crystal & symmetry & case & method & remark & result \\
\hline
Zr6C & No. 162 & - & DFT (PBEsol) & - & softest optical mode frequency at q = 0 (negative if unstable) 103.5 1/cm \\
Ag4Hg5Al & No. 123 & - & DFT (r2SCAN) & - & atomic volume 19.8 Å3/atom \\
Sb4SSe3Te2 & No. 160 & - & r2SCAN+rVV10 & doubtful: it includes the strain energy of another functional's geometry & E_form -0.21 eV per atom \\
MnGe & P6/mmm & no spin & r2SCAN+rVV10 & - & DOS near EF (about ±0.4 eV) 1.405 states/eV per atom; energy referenced to the solution from a ferromagnetic initial guess 661.3 meV per Mn atom \\